DFT results

Calculations on GaAl2B2N5 [R3m] with mTASK yield a calculated band gap of 3.97 eV. Calculations on CuNi₂Al₃ [P4/mmm] with WC yield a calculated band gap of 0.00 eV. Calculations on Rh₅Sn [Cmmm] with HISS yield a calculated band gap of 0.00 eV. With HSE06+D3(BJ), we obtain for Hf₅S₃Se₅Te₂ [P3m1] (+3% biaxial strain in the (0001) plane) a calculated band gap of 0.39 eV.